Computed values

MnBe12 (space group I4/mmm, No. 139) was studied in r²SCAN, where its interband ε2 (0.5 eV) equals 31, its interband ε2 (0.75 eV) equals 27, its interband ε2 (1 eV) equals 29, its interband ε2 (1.25 eV) equals 28, its interband ε2 (1.5 eV) equals 22 and its interband ε2 (2 eV) equals 17.
Within r²SCAN, Ti3BiN (space group Cmcm, No. 63) is found to have an interband ε2 (0.5 eV) of 54, an interband ε2 (0.75 eV) of 58, an interband ε2 (1 eV) of 40, an interband ε2 (1.25 eV) of 28, an interband ε2 (1.5 eV) of 24 and an interband ε2 (2 eV) of 16.
CsTl2Br4 (space group Cmcm, No. 63) was studied in r2SCAN+rVV10, where its interband ε2 (3 eV) equals 0.79 and its interband ε2 (5 eV) equals 4.4.
Nb6MoIr (space group Amm2, No. 38) was studied in r²SCAN, where its interband ε2 (3 eV) equals 19 and its interband ε2 (5 eV) equals 17.
Sc6Pt5Zn (space group Immm, No. 71) was studied in r²SCAN, where its interband ε2 (0.5 eV) equals 121, its interband ε2 (0.75 eV) equals 47, its interband ε2 (1 eV) equals 22, its interband ε2 (1.25 eV) equals 14, its interband ε2 (1.5 eV) equals 9.2 and its interband ε2 (2 eV) equals 6.6.
YPd3Sn2 (space group P63/mmc) was studied in r²SCAN, where its interband ε2 (0.5 eV) equals 73, its interband ε2 (0.75 eV) equals 37, its interband ε2 (1 eV) equals 27, its interband ε2 (1.25 eV) equals 18, its interband ε2 (1.5 eV) equals 17 and its interband ε2 (2 eV) equals 13.
TaFe4Pt (space group F-43m, No. 216) was studied in r²SCAN, where its interband ε2 (0.5 eV) equals 83, its interband ε2 (0.75 eV) equals 87, its interband ε2 (1 eV) equals 56, its interband ε2 (1.25 eV) equals 39, its interband ε2 (1.5 eV) equals 35 and its interband ε2 (2 eV) equals 27.
Sr2PtCu3 (space group Pmm2, No. 25) was studied in r²SCAN, where its interband ε2 (0.5 eV) equals 39, its interband ε2 (0.75 eV) equals 13, its interband ε2 (1 eV) equals 11, its interband ε2 (1.25 eV) equals 12, its interband ε2 (1.5 eV) equals 13 and its interband ε2 (2 eV) equals 11.